Si(100)-(2×1) with two Cl per dimer, one on each dimer atom, reaction Cl* + SiH3Me → H* + SiH2MeCl (SiH3Me = methylsilane), 1.18 nm² cell by ωB97M-V//r2SCAN+rVV10 (remark: r2SCAN+rVV10 missed its lab check on barriers) => barrier height measured from the adsorbed state 1.55 eV, transition-state energy relative to the separated reactants 1.33 eV
hydroxylated (-111) surface of monoclinic ZrO2, with 4.5 bridging OH groups per nm², reaction OH* + aniline → NHPh* + H2O, 1.33 nm² cell by ωB97M-V//r2SCAN+rVV10 (remark: r2SCAN+rVV10 missed its lab check on barriers; includes a rearrangement of the surface) => barrier height measured from the adsorbed state 0.52 eV